Computed values

According to r²SCAN+rVV10, Cu(110) on a cubic GaN(110) substrate has a shortest film–substrate distance of 1.96 Å and a dipole potential step across the interface of -0.310 eV.